Calculated properties

According to hybrid DFT (HSE06), the Os$_{Ga}$ defect in monoclinic Ga$_2$O$_3$ (in its lowest form at each charge) (remark: the supercell may bias an open shell's anisotropy; not checked against measurements) has a slope of the formation energy with tensile biaxial strain in the (001) plane (charge 0) of -89 meV/% and a slope of the formation energy with tensile strain under uniaxial stress along [100] (charge 0) of -10 meV/%.
According to DD-r²SCAN, the Ag$_{Si}$ defect in alpha-quartz O$_2$Si (P3$_2$21, trigonal) (in its lowest form at each charge) (remark: the supercell may bias an open shell's anisotropy; not checked against measurements) has a slope of the formation energy with tensile biaxial strain in the (001) plane (charge -2, Fermi level at the valence band top) of -124 meV/%, a slope of the formation energy with tensile strain under uniaxial stress along [100] (charge -2, Fermi level at the valence band top, minimum over orientations) of -68 meV/% and a slope of the formation energy with tensile strain under uniaxial stress along [100] (charge -2, Fermi level at the valence band top, maximum over orientations) of -24 meV/%.
According to hybrid DFT (HSE06), the (Vac$_{In}$–W$_{In}$) defect complex in GaInO$_4$Zn (P2/m, monoclinic) (with its cations ordered, in its lowest form at each charge) (remark: the supercell may bias an open shell's anisotropy; not checked against measurements) has a slope of the formation energy with tensile biaxial strain in the (001) plane (charge +1, Fermi level at the valence band top) of 226 meV/% and a slope of the formation energy with tensile strain under uniaxial stress along [100] (charge +1, Fermi level at the valence band top) of 65 meV/%.
According to DD-r²SCAN, the Co$_{i}$ defect in monoclinic HfO$_2$ (P2$_1$/c, monoclinic) (in its lowest form at each charge) (remark: the supercell may bias an open shell's anisotropy; not checked against measurements) has a slope of the formation energy with tensile biaxial strain in the (001) plane (charge +2, Fermi level at the valence band top) of -98 meV/% and a slope of the formation energy with tensile strain under uniaxial stress along [100] (charge +2, Fermi level at the valence band top) of -13 meV/%.
At the DD-r²SCAN level, the (N$_{O}$–F$_{O}$) defect complex in MgO (Fm-3m, cubic) (in its lowest form at each charge) (remark: the supercell may bias an open shell's anisotropy; not checked against measurements) shows a slope of the formation energy with tensile biaxial strain in the (001) plane (charge +1, Fermi level at the valence band top, minimum over orientations) of -81 meV/%, a slope of the formation energy with tensile biaxial strain in the (001) plane (charge +1, Fermi level at the valence band top, maximum over orientations) of -66 meV/%, a slope of the formation energy with tensile strain under uniaxial stress along [110] (charge +1, Fermi level at the valence band top, minimum over orientations) of -56 meV/% and a slope of the formation energy with tensile strain under uniaxial stress along [110] (charge +1, Fermi level at the valence band top, maximum over orientations) of -19 meV/%.
At the DD-r²SCAN level, the (H$_{i}$–B$_{Si}$) defect complex in sinoite (N$_2$OSi$_2$) (in its lowest form at each charge) (remark: the supercell may bias an open shell's anisotropy; not checked against measurements) shows a slope of the formation energy with tensile biaxial strain in the (001) plane (charge +1, Fermi level at the valence band top) of 230 meV/% and a slope of the formation energy with tensile strain under uniaxial stress along [100] (charge +1, Fermi level at the valence band top) of 98 meV/%.
According to DFT (r2SCAN), the Fe$_{Al}$ defect in corundum (Al$_2$O$_3$) (in its lowest form at each charge) (remark: the supercell may bias an open shell's anisotropy; not checked against measurements) has a slope of the formation energy with tensile biaxial strain in the (001) plane (charge 0) of -116 meV/% and a slope of the formation energy with tensile strain under uniaxial stress along [100] (charge 0) of -41 meV/%.
At the hybrid DFT (HSE06) level, the (B$_{Si}$–B$_{Si}$) defect complex in beta-N$_4$Si$_3$ (in its lowest form at each charge) (remark: the supercell may bias an open shell's anisotropy; not checked against measurements) shows a slope of the formation energy with tensile biaxial strain in the (001) plane (charge -1, Fermi level at the valence band top) of 290 meV/%, a slope of the formation energy with tensile strain under uniaxial stress along [100] (charge -1, Fermi level at the valence band top, minimum over orientations) of 76 meV/% and a slope of the formation energy with tensile strain under uniaxial stress along [100] (charge -1, Fermi level at the valence band top, maximum over orientations) of 94 meV/%.
According to DD-r²SCAN, the Ti$_{Hf}$ defect in hafnon (HfO$_4$Si) (in its lowest form at each charge) (remark: the supercell may bias an open shell's anisotropy; not checked against measurements) has a slope of the formation energy with tensile biaxial strain in the (001) plane (charge -1, Fermi level at the valence band top) of 17 meV/% and a slope of the formation energy with tensile strain under uniaxial stress along [100] (charge -1, Fermi level at the valence band top) of 8 meV/%.
At the DFT (r2SCAN) level, the (N$_{O}$–Al$_{Zr}$) defect complex in HfO$_4$Zr (Pc, monoclinic) (an ordered alloy, in its lowest form at each charge) (remark: the supercell may bias an open shell's anisotropy; not checked against measurements) shows a slope of the formation energy with tensile biaxial strain in the (001) plane (charge +3, Fermi level at the valence band top) of -67 meV/% and a slope of the formation energy with tensile strain under uniaxial stress along [100] (charge +3, Fermi level at the valence band top) of -58 meV/%.
According to hybrid DFT (HSE06), the Cu$_{Zr}$ defect in baddeleyite (O$_2$Zr) (in its lowest form at each charge) (remark: the supercell may bias an open shell's anisotropy; not checked against measurements) has a slope of the formation energy with tensile biaxial strain in the (001) plane (charge -2, Fermi level at the valence band top) of -134 meV/% and a slope of the formation energy with tensile strain under uniaxial stress along [100] (charge -2, Fermi level at the valence band top) of -61 meV/%.
According to hybrid DFT (HSE06), a vacancy of O next to a vacancy of O in bixbyite In2O3 (Ia-3) (in its lowest form at each charge) (remark: the pair may not be bound; not checked against measurements) has a slope of the formation energy with tensile biaxial strain in the (001) plane (charge +4, Fermi level at the valence band top, minimum over orientations) of -122 meV/%, a slope of the formation energy with tensile biaxial strain in the (001) plane (charge +4, Fermi level at the valence band top, maximum over orientations) of -108 meV/%, a slope of the formation energy with tensile strain under uniaxial stress along [110] (charge +4, Fermi level at the valence band top, minimum over orientations) of -85 meV/% and a slope of the formation energy with tensile strain under uniaxial stress along [110] (charge +4, Fermi level at the valence band top, maximum over orientations) of 3 meV/%.